Computed values

Chlorine diffusing interstitially in HfB2 in P6/mmm (in the fastest direction, along [001], under 1 bar each of HCl and H2, as if the solution stayed dilute and no compound formed) was studied in r2SCAN+rVV10 + harmonic transition-state theory on rescaled r2SCAN geometries and vibrations (remark: not checked against measurements), where its log10 of the permeability in atoms/(m s) (100 °C) equals -175.5, its log10 of the permeability in atoms/(m s) (400 °C) equals -89.5 and its log10 of the permeability in atoms/(m s) (800 °C) equals -49.6.